Formula, Space group, Method, States at the Fermi level per eV per atom of its element (Sr 4d), States at the Fermi level per eV per atom of its element (Pd 4d), States at the Fermi level per eV per atom of its element (Bi 6s), States at the Fermi level per eV per atom of its element (Bi 6p)
rhombohedral Sr2Pd15Bi2, R-3m, DFT (r2SCAN), 0.19, 1.05, 0.042, 0.35